formula & system & theory & zero-point correction to the activation barrier (from the adsorbed state) [eV] & zero-point correction to the transition-state energy (relative to the separated reactants) [eV] & zero-point correction to the adsorption energy before reaction [eV] & zero-point correction to the reaction energy (from the separated reactants to the product) [eV] \\
\hline
Si(111) with a full layer of H, one on each top Si atom & etch step (*Si)3SiH + H2(g) → (*Si)2SiH2 + *SiH (H2 breaking the Si-Si back bond), A = 1.15 nm² per surface cell & r2SCAN+rVV10 & 0.01 & 0.04 & 0.03 & 0.15 \\